Task: estimate the r²SCAN result for an extra Mg atom in amorphous W50Si20N30 (relaxed from the largest voids, mean over sites) (remark: not checked against measurements; a learned potential made the glass; the glass settled further at some sites).
Answer: E_sol (ref. bulk Mg) -0.30 eV

Task: estimate the PBEsol ΔSCF on r2SCAN+rVV10 geometries result for a surface O atom (bonded to Hf, and to Al of the adsorbate; 0.1 Å below the adsorbate-free surface's top heavy atom) beside the adsorbed product of the step O-H* + AlMe2(OiPr) → O-AlMe(OiPr)* + CH4 on amorphous HfO2 surface at a coverage of 6.7 OH per nm² (coverage 0.84 per nm²) (remark: its lab check passed, but had no case like this; one small patch, and a learned potential made the glass; the product may have lower forms).
Answer: O 1s binding energy (referenced to the vacuum level of the adsorbate-free surface, calibrated to one measured line) 534.35 eV and O 1s binding energy shift relative to the substrate peak -0.16 eV